First-principles data

Within MEAM (force field), rock-salt TiC (Fm-3m) (+2% uniaxial strain along [001]) is found to have an energy relative to the unstrained cell of 6.233 meV/atom and a uniaxial stress, positive in tension of 9.049 GPa.